MnIn2GeO6 (space group R3), Cu substituting for Mn, 1 in 4 | GGA-PBEsol | energy of substitution 1.6 eV